DFT results

Sr2GeP2 (space group P21/c) | r2SCAN+rVV10 | electron m* at 4° relative to the c axis 0.29 m_0 | b-axis electron effective mass 0.62 m_0 | conduction-band effective mass 4° off the bc-plane normal 4.0 m_0
Rb8Fe2O7 (space group P21/c) | r2SCAN | Weiss constant θ -376 K
MnPt6In (space group Fm-3m) | r2SCAN | Fermi-level DOS projected onto Mn 3d orbitals (per eV per Mn atom) 0.30 | Fermi-level DOS projected onto Pt 5d orbitals (per eV per Pt atom) 0.98 | Fermi-level DOS projected onto In 5s orbitals (per eV per In atom) 0.23 | Fermi-level DOS projected onto In 5p orbitals (per eV per In atom) 0.096
Ba8PtO2 (space group C2/m) | r2SCAN+rVV10 | elastic tensor component C11 16.2 GPa | elastic tensor component C12 10.0 GPa | elastic tensor component C13 6.0 GPa | elastic tensor component C22 12.6 GPa | elastic tensor component C23 6.9 GPa | elastic tensor component C33 22.2 GPa
CrMgSr2N4 (space group Pmmn) | r2SCAN | volume per atom 15.0 Å³ per atom
Ga5Tb3O12 garnet | HSE06 (remark: 4f levels left out) | calculated band gap 5.25 eV
Y2AgGa3 (space group P3m1) | r2SCAN | Ga 4p electron count per atom (filled states) 2.3 | occupied Ga 4p band center relative to the Fermi level -2.69 eV
C18H10FeN6Pd (space group Pnnm) | r2SCAN+rVV10 | N 2p electron count per atom (filled states) 3.5 | band center ε_2p − E_VBM of occupied N states -5.04 eV | H 1s electron count per atom (filled states) 0.6 | band center ε_1s − E_VBM of occupied H states -7.11 eV